Computed values

Formula & Space group & Case & Theory & V/N [Å³/atom] \\
\hline
tetragonal B2NP & P-4m2, No. 115 & at 4 GPa & PET-OMAD-S (machine-learned potential) & 8.5 \\